First-principles data

* a-InGaZnO₄ (cooling rate 270 K/ps), O atom (of a hydroxyl; neighbours Ga at 1.85 Å (which has 4 O), In at 2.21 Å (5 O); H at 0.967 Å; 0.97 Å from the defect) at interstitial H (charge +1; as a hydroxyl; nearest metals Ga at 2.5 Å, In at 2.7 Å, Zn at 3.0 Å, In at 3.2 Å and Ga at 3.6 Å): r²SCAN with a full core hole (remark: such values missed their lab check; a learned potential made the glass) defect-induced shift of the same atom's O K-edge onset 2.55 eV, O K-edge absorption centroid shift relative to the same atom without the defect 1.02 eV